Simulation summary

Pd8Au7In3 (Amm2) by r²SCAN+rVV10 → crystal density 14.46 g/cc, energy above the convex hull of competing phases 2 meV atom⁻¹, E_coh 4.22 eV atom⁻¹, DOS at E_F 0.20 per eV per atom